DFT results

Calculations on Cr replacing B (CrB) in cubic boron nitride (charge 0, spin 3/2, about C2v symmetry, nucleus: B with 4 N at 1.53 to 1.58 Å, 2.6 Å from the atom with the most spin, mean of 2 alike) with HSE (remark: in a test radical the isotropic part was over 25% off the all-electron value) yield an isotropic hyperfine parameter a for ¹¹B of 5.28 MHz and an axial part b of the boron-11 hyperfine tensor (where A∥ = a + 2b) of 1.34 MHz.